1. Ag2CuAsS4 [Pmn21]: the study of doping limits (r2SCAN, against HSE06's band edges) p-type doping limit relative to the valence band maximum -0.26 eV, EC − EF at the n-type doping limit 0.48 eV
2. ordered NaTa0.5Nb0.5Te2 [Pmmn]: the study of doping limits (r2SCAN+rVV10, against HSE06's band edges) p-type doping limit relative to the valence band maximum -0.11 eV, EC − EF at the n-type doping limit 1.01 eV
3. KLaTe2 [R-3m]: the study of doping limits (r2SCAN+rVV10, against HSE06's band edges) p-type doping limit relative to the valence band maximum 0.28 eV, EC − EF at the n-type doping limit -0.45 eV, max(n-type doping limit below CBM, p-type doping limit above VBM) 0.28 eV
4. Na5Au3Hf4O12 [C2/m]: the study of doping limits (r2SCAN, against HSE06's band edges) p-type doping limit relative to the valence band maximum -1.05 eV, EC − EF at the n-type doping limit 2.73 eV